Relaxed structures from a DFT study of Cu(Me-amd) adsorbed on Al-terminated θ-CuAl2(001) precovered with 2.2 Me-amd per nm²

They can include metastable forms and reference structures, such as a clean host or a free molecule. Learned potentials proposed many of the starting structures, and made any amorphous part.

A slab (Al80C16Cu30H36N8), relaxed in rev-vdW-DF2 with the first 60 atoms held:
170
Lattice="13.5152 0 0 0 13.5152 0 0 0 25" pbc="T T F"
Al 2.275 0.068 6
Al 5.474 0.428 6
Al 13.447 2.275 6
Al 3.131 2.635 6
Al 7.681 2.771 6
Al 10.88 3.131 6
Al 5.338 4.978 6
Al 8.537 5.338 6
Al 13.087 5.474 6
Al 2.771 5.834 6
Al 10.744 7.681 6
Al 0.428 8.041 6
Al 4.978 8.177 6
Al 8.177 8.537 6
Al 2.635 10.384 6
Al 5.834 10.744 6
Al 10.384 10.88 6
Al 0.068 11.24 6
Al 8.041 13.087 6
Al 11.24 13.447 6
Cu 0 0 7.218
Cu 9.461 1.352 7.218
Cu 5.406 2.703 7.218
Cu 1.352 4.055 7.218
Cu 10.812 5.406 7.218
Cu 6.758 6.758 7.218
Cu 2.703 8.109 7.218
Cu 12.164 9.461 7.218
Cu 8.109 10.812 7.218
Cu 4.055 12.164 7.218
Al 3.987 0.924 8.435
Al 7.186 1.284 8.435
Al 11.736 1.419 8.435
Al 1.419 1.779 8.435
Al 9.393 3.627 8.435
Al 12.591 3.987 8.435
Al 3.627 4.122 8.435
Al 6.826 4.482 8.435
Al 1.284 6.33 8.435
Al 4.482 6.69 8.435
Al 9.033 6.826 8.435
Al 12.232 7.186 8.435
Al 6.69 9.033 8.435
Al 9.889 9.393 8.435
Al 0.924 9.529 8.435
Al 4.122 9.889 8.435
Al 12.096 11.736 8.435
Al 1.779 12.096 8.435
Al 6.33 12.232 8.435
Al 9.529 12.591 8.435
Cu 0 0 9.653
Cu 9.461 1.352 9.653
Cu 5.406 2.703 9.653
Cu 1.352 4.055 9.653
Cu 10.812 5.406 9.653
Cu 6.758 6.758 9.653
Cu 2.703 8.109 9.653
Cu 12.164 9.461 9.653
Cu 8.109 10.812 9.653
Cu 4.055 12.164 9.653
Al 2.272 0.049 10.827
Al 13.412 2.266 10.812
Al 3.149 2.581 10.775
Al 7.69 2.72 10.817
Al 10.869 3.132 10.85
Al 8.547 5.274 10.754
Al 13.085 5.5 10.768
Al 2.789 5.818 10.825
Al 0.395 8.047 10.841
Al 4.971 8.191 10.789
Al 8.216 8.53 10.78
Al 2.567 10.386 10.759
Al 5.822 10.767 10.832
Al 10.379 10.944 10.756
Al 0.043 11.24 10.837
Al 11.233 13.467 10.806
Al 5.488 0.404 10.855
Al 5.355 4.936 10.88
Al 10.781 7.681 10.854
Al 8.013 13.112 10.862
Cu 9.483 1.337 12.139
Cu 1.383 4.027 12.108
Cu 6.753 6.69 12.135
Cu 2.626 8.08 12.127
Cu 12.145 9.491 12.122
Cu 4.012 12.144 12.088
Cu 13.499 13.51 12.148
Cu 5.462 2.643 12.19
Cu 10.834 5.429 12.2
Cu 8.032 10.879 12.168
Al 1.656 1.697 12.976
Al 12.612 3.864 12.972
Al 7.253 4.355 12.988
Al 1.033 6.324 12.994
Al 9.038 6.933 12.988
Al 6.583 8.996 12.989
Al 9.831 9.448 13.018
Al 4.089 9.839 13.007
Al 1.7 11.842 13.021
Al 11.801 11.816 12.985
Al 3.654 4.099 13.09
Al 4.432 6.625 13.076
Al 7.25 1.276 13.264
Al 11.713 1.292 13.293
Al 6.185 12.181 13.284
Al 4.171 0.765 13.363
Al 12.078 7.351 13.428
Al 0.789 9.317 13.365
Al 9.262 12.707 13.399
Al 9.78 3.428 13.478
N 7.493 1.316 15.21
N 5.734 11.993 15.195
H 13.22 13.419 15.164
N 4.288 0.322 15.28
N 11.728 1.367 15.252
H 5.948 2.723 15.258
N 12.015 7.915 15.328
N 0.608 8.93 15.278
N 8.916 12.973 15.311
N 10.265 3.194 15.386
H 2.67 9.254 15.399
H 7.254 10.571 15.361
H 10.142 7.016 15.527
H 9.899 11.142 15.547
H 3.315 2.144 15.621
H 9.128 4.935 15.598
C 4.842 12.752 15.844
C 8.246 0.459 15.907
C 12.759 0.562 15.914
C 6.697 2.301 15.943
C 13.02 8.558 15.941
C 6.382 10.912 15.937
C 11.111 2.322 15.961
C 3.463 1.182 16.133
C 10.818 7.642 16.12
C 1.789 9.309 16.059
H 5.721 10.036 16.07
C 9.762 4.286 16.221
C 9.608 12.006 16.165
H 2.457 0.759 16.313
H 0.045 1.187 16.347
H 7.308 3.142 16.311
H 10.258 8.564 16.365
H 1.735 10.346 16.44
H 10.579 4.899 16.636
H 10.538 12.414 16.598
H 12.351 13.433 16.713
H 6.157 1.855 16.794
H 1.966 8.62 16.899
H 6.739 11.242 16.927
H 8.973 11.633 16.986
H 3.94 1.386 17.106
H 9.137 3.934 17.059
H 11.046 7.112 17.061
C 4.425 12.358 17.245
C 8.338 0.609 17.41
C 11.449 2.486 17.425
C 12.89 8.879 17.414
H 4.479 11.271 17.378
H 12.27 3.219 17.533
H 3.397 12.676 17.451
H 11.891 9.283 17.628
H 8.199 1.652 17.716
H 0.115 9.618 17.735
H 9.309 0.267 17.785
H 7.56 0.011 17.917
H 11.785 1.548 17.876
H 10.599 2.862 18.004
H 13.013 7.977 18.036
H 5.073 12.818 18.011
